Simulation summary

A hydrogen interstitial defect next to a hydrogen interstitial defect (H_i–H_i) in zircon (ZrSiO4) (charge -1, spin 1/2, about C1 symmetry, nucleus: H with 1 H at 0.74 Å and 2 Zr at 2.31 to 2.46 Å, part of the defect, 2.31 Å from the atom with the most spin) was studied in DD-PBE0 on HSE06 geometries (remark: this charge is never the stable one), where its isotropic component of the ¹H hyperfine tensor equals -10.8 MHz, its T(¹H) (A∥ = A_iso + 2T) equals 10.3 MHz and its Voronoi spin population of the atom equals 0.070 electrons.
Within r2SCAN on HSE06 geometries, an yttrium atom occupying a zirconium lattice site next to a hydrogen interstitial defect (Y_Zr–H_i) in baddeleyite (zirconia) (charge -1, spin 1/2, about C1 symmetry, nucleus: H with 1 O at 0.98 Å and 1 Zr at 2.35 Å, part of the defect, 2.35 Å from the atom with the most spin) (remark: this charge is never the stable one) is found to have an isotropic component of the ¹H hyperfine tensor of 7.78 MHz, a T(¹H) (A∥ = A_iso + 2T) of 2.14 MHz and a Voronoi spin population of the atom of 0.010 electrons.
An oxygen atom occupying an arsenic lattice site next to a hydrogen interstitial defect (O_As–H_i) in cubic gallium arsenide (charge +1, spin 1/2, about Cs symmetry, nucleus: H with 1 O at 0.99 Å, part of the defect, 2.26 Å from the atom with the most spin) was studied in r2SCAN on HSE06 geometries (remark: this charge is never the stable one), where its isotropic component of the ¹H hyperfine tensor equals -12.7 MHz, its T(¹H) (A∥ = A_iso + 2T) equals 21.3 MHz and its Voronoi spin population of the atom equals 0.220 electrons.
Within PBEsol on HSE06 geometries, a hafnium atom occupying an aluminum lattice site next to a hydrogen interstitial defect (Hf_Al–H_i) in corundum (alumina) (charge -1, spin 1/2, about C1 symmetry, nucleus: H with 1 Al at 1.69 Å and 1 Hf at 1.76 Å, part of the defect, 1.76 Å from the atom with the most spin) is found to have an isotropic component of the ¹H hyperfine tensor of -14.6 MHz, a T(¹H) (A∥ = A_iso + 2T) of 5.27 MHz and a Voronoi spin population of the atom of 0.058 electrons.